Computed values

1. Ni3InBi (P-6m2), neutral missing In atom, 30-atom cell: DFT (PBE) mean outward shift of the defect site's first shell of neighbours 0.095 Å, largest shift of a host atom 0.248 Å
2. (11-20)-oriented wurtzite CdS surface (P63mc), 12.4 Å film: DFT (PBEsol) ionization energy 6.07 eV; vs expt.: CdS (P63mc): ionisation energy 7.21 eV
3. Ge2SiN4 (I-42d), B incorporated on the Ge sublattice, 1 in 8: DFT (PBEsol) substitution energy 0.27 eV
4. (100)-oriented Cd3SeS2 surface (Imm2), 4.2 Å film: DFT (PBEsol) surface energy 0.33 J/m2